Calculated properties

Q: What does r2SCAN+U+rVV10 shifted to the HSE06 gap give for Cl₆CrKSc (space group C2/c, No. 15)?
A: The refractive index at 589 nm at 34° to the c axis is 1.69, the principal refractive index at 589 nm (37° from a) is 1.74 and the refractive index n along [010] at λ = 589 nm is 1.75.

Task: estimate the r2SCAN shifted to the HSE06 gap result for AlF₇Na₃ (space group P1̄, No. 2).
Answer: n_∞ 1.50, high-frequency relative permittivity 2.25, 589 nm refractive index 1.58, birefringence in the long-wavelength limit 0.435, birefringence at 589 nm 0.613 and direct optical absorption onset E_onset at 1 μm⁻¹ 3.46 eV